formula; symmetry; system; expt.; theory; remark; result
titanium(III) nitride; -; -; formation enthalpy -336 kJ/mol (NaCl type, 298 K); vdW-DF-C09; doubtful: it includes the strain energy of another functional's geometry; formation energy -2.3 eV atom⁻¹
ordered Al0.5Ga0.5P0.5As0.5; No. 25; 1/1 superlattice; -; DFT (PBEsol); -; average distance d_avg from Al to the 4 nearest atoms 2.409 angstrom
WMoTa2CN; No. 10; 2/2 superlattice; -; DFT (r2SCAN); -; mean atomic volume 13 Å^3/atom
ordered In0.5Ga0.5Sb; No. 156; 2/2 superlattice; -; PET-MAD-S 1.6 (machine-learned potential); -; mean atomic volume 32 Å^3/atom